Simulation summary

DFT-LDA predicts that a film, in (110) orientation, of IrCoAl2 (thickness of about 10 Å, with substitution of the outermost Al by Ge) has a vacuum work function of 4.96 eV.